DFT results

formula	space group	case	method	result	measured
YNiGa	Pnma	-	r2SCAN meta-GGA	mass per unit volume 6.75 g/cm3; decomposition energy (negative if stable) -27 meV atom⁻¹; crystal binding energy relative to isolated atoms 4.53 eV/atom; density of states at the Fermi energy 0.60 per eV per atom	-
Na$_{4}$AlZrSi$_{2}$O$_{8}$(PO$_{4}$)	Cc	-	r2SCAN meta-GGA	mass per unit volume 3.19 g/cm3; decomposition energy (negative if stable) 47 meV atom⁻¹; crystal binding energy relative to isolated atoms 5.70 eV/atom	-
rock-salt WN	-	spin polarization neglected	r2SCAN meta-GGA	mass per unit volume 16.16 g/cm3; crystal binding energy relative to isolated atoms 6.07 eV/atom; density of states at the Fermi energy 0.646 per eV per atom	WN (phase not stated): density 15940 kg/m³
C15 ZrNi$_{2}$	-	-	r2SCAN meta-GGA	mass per unit volume 8.39 g/cm3; decomposition energy (negative if stable) 56 meV atom⁻¹; crystal binding energy relative to isolated atoms 5.39 eV/atom; density of states at the Fermi energy 0.97 per eV per atom	-
CsK$_{2}$Sc(PO$_{4}$)$_{2}$	P$\bar{3}$m1	-	r2SCAN meta-GGA	mass per unit volume 3.59 g/cm3; decomposition energy (negative if stable) -12 meV atom⁻¹; crystal binding energy relative to isolated atoms 5.34 eV/atom	-
CaAu$_{2}$	Imma	-	r2SCAN meta-GGA	mass per unit volume 10.75 g/cm3; decomposition energy (negative if stable) -26 meV atom⁻¹; crystal binding energy relative to isolated atoms 3.74 eV/atom; density of states at the Fermi energy 0.30 per eV per atom	-
In$_{2}$V$_{2}$O$_{7}$	C2/m	-	r²SCAN+rVV10	mass per unit volume 5.07 g/cm3; decomposition energy (negative if stable) 32 meV atom⁻¹; crystal binding energy relative to isolated atoms 5.49 eV/atom	-
ScTe3	Cmcm	-	r²SCAN+D4	mass per unit volume 6.31 g/cm3; decomposition energy (negative if stable) 98 meV atom⁻¹; density of states at the Fermi energy 0.23 per eV per atom	-
Cu$_{2}$ZnO$_{4}$	I4$_{1}$/amd	-	r2SCAN meta-GGA	mass per unit volume 5.57 g/cm3; decomposition energy (negative if stable) 36 meV atom⁻¹; crystal binding energy relative to isolated atoms 3.84 eV/atom	-
FeSi$_{17}$N$_{24}$	Pm	-	r2SCAN meta-GGA	mass per unit volume 3.27 g/cm3; decomposition energy (negative if stable) 54 meV atom⁻¹; crystal binding energy relative to isolated atoms 5.90 eV/atom	-
Zr3CuN	Cmcm	-	r2SCAN meta-GGA	mass per unit volume 7.04 g/cm3; decomposition energy (negative if stable) -26 meV atom⁻¹; crystal binding energy relative to isolated atoms 6.10 eV/atom; density of states at the Fermi energy 0.66 per eV per atom	-
Y5ScN6	C2/m	-	r2SCAN meta-GGA	mass per unit volume 5.62 g/cm3; decomposition energy (negative if stable) 35 meV atom⁻¹; crystal binding energy relative to isolated atoms 6.41 eV/atom	-